{"compound": "cubic elemental tantalum", "space_group": "Im-3m, #229", "method": "r2SCAN+rVV10", "percentage deviation of the relaxed volume from the rev-vdW-DF2 result [%]": -0.5}
{"compound": "W", "space_group": "Im-3m", "method": "optB88-vdW", "percentage deviation of the relaxed volume from the rev-vdW-DF2 result [%]": 1.1}